Computed values

crystal  symmetry  system  functional  result  measured
ScNiP  #216  -  r2SCAN, of the electrons alone, at long wavelengths  linear birefringence 0.000; refr. index 3.894  -
C₃SeBr  #15  -  PBE+D3  net magnetic moment μ 0.00 μ_B/atom  -
gallium oxide (Ga₂O₃)  #36  -  r2SCAN+rVV10  heat of formation -2.01 eV per atom  Ga2O3 (C2/m): formation enthalpy = -1080 kJ/mol (298 K)
TiAl3-type Pd₃Tl  -  -  linear response in r2SCAN  electron-phonon coupling constant λ (r2SCAN) 0.13  -
Zr₂TiN₃  #164  -  r2SCAN  net magnetic moment μ 0.00 μ_B/atom  -
LiMg₃In₂  #189  -  r2SCAN  net magnetic moment μ 0.00 μ_B/atom  -
SrBeSi  #71  -  r2SCAN+rVV10  atomic volume 21.6 A^3/atom  -
aluminum vanadate (AlVO₄)  #152  -  r2SCAN  atomic volume 15.5 A^3/atom  -
ThPt₂B₂C  #139  -  linear response in PBEsol  λep 0.85  -
La₂Rh₃Ge₄  #63  -  a learned potential, at 300 K with vibrations, on a structure that the potential relaxed and DFT didn't  V(300 K) from an ML potential including phonons 19.29 A^3/atom  -
BaZr₂SnO₆  #160  -  perturbation theory for the dielectric response (r2SCAN)  electronic dielectric constant used for the polaron calculation 4.90  -
PbMgSe₂  #156  -  r2SCAN  ε_inf 6.96  -
MgIn₂Te₃  #71  wavelength: 1064, thickness: 10  PBEsol, from the optical spectrum  conduction-electron plasma energy 4.70 eV  -
KTa₃O₅F₆  #189  -  r2SCAN  net magnetic moment μ 0.00 μ_B/atom  -
NbS2Cl2  Cc  -  r2SCAN+rVV10  mass density 3.35 g/cm³; formation energy with respect to competing phases 8 meV per atom; cohesive energy 4.39 eV per atom  NbS2Cl2 (monoclinic, C2/m): density = 3.45 g/cm³ (X-ray density)
magnesium cyanamide (MgCN₂)  #22  -  r2SCAN  mass density 2.05 g/cm³; cohesive energy 5.37 eV per atom  -